Simulation summary

| formula | case | functional | remark | ¹⁷O quadrupolar coupling constant C_Q [MHz] |
|---|---|---|---|---|
| a-InGaZnO4 obtained at a quenching rate of 270 K ps⁻¹ | O atom (bonded to 2 Ga and 1 Zn; 3.38 Å from the defect) at interstitial H (charge +1; as a hydroxyl; nearest metals Zn at 2.3 Å, Zn at 2.4 Å, Ga at 2.5 Å, Ga at 2.8 Å and In at 3.2 Å) | HSE06 on r²SCAN geometries | such values missed their lab check; a learned potential made the glass | 5.90 |